Calculated properties

r2SCAN with HSE06 band edges gives Hf on Si's site in Si2CN4 in Aea2 (with chemical potentials relative to the elements of -4.51 eV for Hf and -2.98 eV for Si) (remark: the host itself is unstable; the chemical potentials are unsure; not converged with the cell's size; not checked against measurements) a formation energy at the VBM for charge state 0 of 1.31 eV, a formation energy at the VBM for charge state -1 of 6.25 eV, a formation energy at the VBM for charge state -2 of 10.76 eV and a formation energy (E_F = E_g/2) of 1.31 eV.
r2SCAN with HSE06 band edges predicts that interstitial Si in InAl3As4 in P-43m (an ordered alloy, in the growth that favours it most, with chemical potentials relative to the elements of 0 eV for Si) (remark: a lower state may be missing; not checked against measurements) has a formation energy at the VBM for charge state +2 of 1.92 eV, a formation energy at the VBM for charge state +1 of 3.03 eV, a formation energy at the VBM for charge state 0 of 3.91 eV, a formation energy at the VBM for charge state -1 of 5.86 eV, a formation energy at the VBM for charge state -2 of 7.75 eV and a formation energy (E_F = E_g/2) of 3.91 eV.